- the asymmetric 48.9° grain boundary (1 -4 0)/(-10 -2 7) (Σ51) in bcc Mo: RPBE (remark: not checked against measurements) grain boundary energy 2 J m⁻²
- the Σ55 (9-52)[11-2] symmetric tilt grain boundary in fcc Al: PBEsol (remark: the same calculation in r2SCAN missed its lab check) grain boundary energy 0.541 J m⁻²
- the Σ7 (41-50) twin boundary in WC-type MoP: r2SCAN (remark: not checked against measurements) grain boundary energy 1.195 J m⁻², area-normalized excess volume 0.14 Å
- the Σ9 (221)[1-10] symmetric tilt grain boundary in bcc W: RPBE (remark: the same calculation in r2SCAN missed its lab check) grain boundary energy 2.574 J m⁻²
- Σ77 (645)[11-2] symmetric tilt grain boundary in fcc Rh: PBEsol (remark: the same calculation in r2SCAN missed its lab check) grain boundary energy 1.399 J m⁻²
- asymmetric 22.6° grain boundary (13 -11 3)/(7 13 -9) (Σ13) in fluorite CoSi2: RPBE (remark: not checked against measurements) grain boundary energy 0.91 J m⁻²
- Σ25 (534)[11-2] symmetric tilt grain boundary in CsCl-type IrAl: PBEsol (remark: not checked against measurements) grain boundary energy 1.554 J m⁻²
- Σ59 (7-13)[11-2] symmetric tilt grain boundary in rock-salt MgO: r2SCAN (remark: not checked against measurements) grain boundary energy 2.282 J m⁻², BFV (boundary free volume per unit area) 1.21 Å